crystal & symmetry & case & functional & substitutional energy [eV] \\
\hline
Mo$_5$Ti$_5$Ge$_3$Si$_3$ & #8 & Hf at the Ti position (next to 2 Ge, 2 Mo, 3 Si and 4 Ti), substituted fraction x = 1/10 & DFT (PBEsol) & 0.15 \\